Computed values

PET-OMat-S (machine-learned potential) run on Ga5InS8 (No. 10) (remark: doubtful: it includes the strain energy of another functional's geometry) finished: In3S4–Ga3S4 mixing energy (R-3m endmembers as reference) = 10.73 meV atom⁻¹